DFT results

We ran DFT (PBEsol) on Ga2Al3Sb5 (space group Cm) and found that its ΔE_f is -0.11 eV per atom.
When Al4 Co3 Cu1 (space group P2/m, monoclinic) is calculated with DFT (LDA), the near-Fermi-level density of states (DOS, window half-width ≈ 0.2 eV) is 0.546 states/eV per atom.